Crystal	Symmetry	Functional	Result
Li₂Co₃O₆	#9	r2SCAN+U	magnetic moment 0.00 μB per atom
BeInVF6	P1	r2SCAN+U+rVV10	mean Bader basin volume (Be) 1.3 Å³; mean Bader basin volume (In) 30.0 Å³; mean Bader basin volume (V) 8.0 Å³; mean Bader basin volume (F) 15.1 Å³